Computed values

| compound | space group | system | method | remark | result | measured |
|---|---|---|---|---|---|---|
| Zr-Nb-W compound ZrNb2W3 | P4/mmm, tetragonal | on the lattice of MoNb2W3 | r2SCAN | - | mean distance to the nearest neighbour 2.752 Å; mean distance from the Zr site to its 8 nearest neighbours 2.837 Å | - |
| Ag2 F5 O1 P1 | Imm2, orthorhombic | - | r2SCAN | - | electron effective mass 0.58 electron masses | - |
| Sr-Pd compound SrPd5 | P6/mmm, hexagonal | - | PET-OMat-S (machine-learned potential) | - | formation energy -0.4 eV per atom | - |
| C4 Si1 V2 W1 | P3m1, trigonal | - | mBEEF | - | density of states within about 0.2 eV of the Fermi level 0.510 states/eV per atom | - |
| W-Ir-Rh compound WIrRh2 | Cmcm, orthorhombic | - | optB88-vdW | - | calculated band gap 0.0 eV | - |
| Pt3GeSi2 | C222 | on the lattice of Pt3PdSi2 | LDA | - | density of states within about 0.2 eV of the Fermi level 0.341 states/eV per atom | - |
| Cu2GaAlSe4 | I-42m | - | r2SCAN+D4+SOC | - | calculated band gap 0.6 eV | CuAl0.5Ga0.5Se2 (alloy): band gap 2.21 eV (single crystal, 10 K, from A exciton series, wavelength-modulated reflectivity) |
| ordered MgS0.2Se0.8 | Immm, orthorhombic | at 2 GPa | PET-OMAD-S (machine-learned potential) | - | mean lattice thermal conductivity at 300 K 7.394 W/(m K); mean lattice thermal conductivity at 300 K with a single isotope of each element 7.546 W/(m K) | - |
| lithium cadmium titanium carbide Li2CdTi6C3 | Cm, monoclinic | - | r2SCAN | doubtful | bulk modulus 87 GPa | - |
| silver zinc chloride AgZnCl3 | Cmc21, orthorhombic | - | PET-MAD-S 1.6+D3(BJ) (machine-learned potential) | - | volume 24 Å³ per atom | - |
| Nb-V-Fe compound Nb2V3Fe | R-3m, rhombohedral | +3% biaxial strain in the (0001) plane, other dimensions held | PBEsol | - | lowest optical phonon at the zone centre (negative if imaginary) 123.6 cm⁻¹ | - |
| KHgF | P4/nmm | - | PET-MAD-S 1.6 (machine-learned potential) | without LO-TO splitting | highest zone-center phonon 224 cm⁻¹ | - |